First-principles data

interstitial hydrogen impurity just beneath the (101̄0) face of ruthenium, least tightly bound of 10 adsorbed H per cell (14.4 per nm²), incorporated at its most favorable site up to 2.15 Å into the slab, with the others kept on the surface by rev-vdW-DF2 => largest atomic displacement in the host lattice caused by all the cell's hydrogen atoms together 0.18 Å, energy cost of the host-lattice distortion caused by all H atoms in the cell together 0.42 eV
transition state for O penetration into the Si-terminated ZrSi₂(021) surface, axes c < a < b, the most weakly bound atom of an adsorbed layer of 4.9 O atoms/nm² (3 per cell), with the others left on the surface, between its most stable site up to 2.58 Å deep and that 2.58 to 5.16 Å deep by rev-vdW-DF2 => largest atomic displacement in the host lattice caused by all the cell's oxygen atoms together 0.75 Å, energy cost of the host-lattice distortion caused by all O atoms in the cell together 2.01 eV